DFT results

Crystal	Symmetry	Case	Functional	Remark	Result
tetragonal PtPd6Ag	P4/mmm	neutral Pd vacancy (next to 2 Ag, 8 Pd and 2 Pt), cell size N_atoms = 32	hybrid DFT (HSE06)	-	electronic DOS in a window of about ±0.4 eV centered on the Fermi energy 0.971 states/eV per atom
tetragonal La2Ir4Sn3Ge	P-4m2	neutral Sn vacancy (4-fold site), 30-atom cell, chemical potentials of the pure elements	vdW-DF-cx	doubtful: it includes the strain energy of another functional's geometry	E_f 0.44 eV
orthorhombic La2Au4ZnGa3	C222	Y dopant on a La site, 1 out of 6	HSEsol	-	electronic DOS in a window of about ±0.4 eV centered on the Fermi energy 0.439 states/eV per atom
trigonal Zr3Co8In	P3m1	-	hybrid DFT (HSE06)	doubtful	ΔEf -0.26 eV/atom